Simulation summary

[PET-MAD-S 1.6 (machine-learned potential)] InGa6YN8 (P-42m): B_0 = 167 GPa
[PBE+U] triclinic FeB2O4F (P1, #1): average volume per atom = 8.7 A^3/atom
[EAM (force field)] monoclinic Co2PdPt (C2/m, #12): G_Hill = 66.84 GPa, polycrystalline Young's modulus (Hill) = 182.4 GPa, isotropic Poisson ratio (VRH) = 0.364, v_L (polycrystal) = 4.836 km/s, S-wave velocity of the polycrystalline material = 2.235 km/s, θ_D from the mean sound velocity = 318.7 K
[DFT (PBEsol)] molybdenum ditelluride, nanosheet: theoretical bandgap energy = 1.18 eV
[HSEsol] monoclinic ordered SnS0.75Se1.25 (Cm, #8), ordered Cm structure with 33% unlike-atom pairs: theoretical lowest direct bandgap = 1.200 eV
[AM05] tetragonal FeLiK2H6 (P4/mmm, #123): magnetic moment per atom = 0.19 μB/atom
[r2SCAN meta-GGA] aluminum nitride, nanosheet: ΔE_f = -1.04 eV/atom
[SevenNet-0 (machine-learned potential)] hexagonal ScTlS2 (P6_3/mmc, #194): ΔE_f = -1.39 eV/atom